Formula  System  Method  Remark  Result
perovskite-structured GdScO3  (001) film coherently strained by +3% in plane, Cc space group  r²SCAN+rVV10  not checked against measurements  effective coordination number (ECN) of scandium 5.9; maximum displacement d_max of Sc from its ideal site 0.23 Å; maximum displacement d_max of O from its ideal site 0.66 Å
charge-compensated Sc-doped tetragonal Hf0.5Zr0.5O2 (P42/nmc) with Sc on 6.25% of cation sites and vacancies on 1.56% of O sites  ε_xx = ε_yy = -3% referred to the polar phase's (001) plane, this phase's own lowest-energy orientation, one SQS realization, Hf15Zr15Sc2O63  r²SCAN+rVV10  -  effective CN of Sc 6.4; mean bond length of scandium atoms 2.135 Å; effective CN of Hf 6.6; mean bond length of hafnium atoms 2.121 Å; effective CN of Zr 6.8; mean bond length of zirconium atoms 2.143 Å
polar orthorhombic (Pca21) Hf0.5Zr0.5O2 with Sc on 6.25% of the cation sites and Ta on 6.25% of the cation sites  stress-free, Hf14Zr14Sc2Ta2O64 SQS supercell, one configuration  r²SCAN+rVV10  -  effective CN of Sc 6.6; mean bond length of scandium atoms 2.153 Å; effective CN of Hf 6.7; mean bond length of hafnium atoms 2.130 Å; effective CN of Zr 6.8; mean bond length of zirconium atoms 2.143 Å
polar orthorhombic (Pca21) ZrO2 with Sc on 6.25% of the cation sites and compensating vacancies on 1.56% of the O sites  ε_xx = ε_yy = 0% referred to the polar phase's (111) plane, this phase's own lowest-energy orientation, one SQS realization, Zr30Sc2O63  r²SCAN+rVV10  -  effective CN of Sc 6.2; mean bond length of scandium atoms 2.138 Å; effective CN of Zr 6.7; mean bond length of zirconium atoms 2.143 Å; effective CN of O 3.4; mean bond length of oxygen atoms 2.142 Å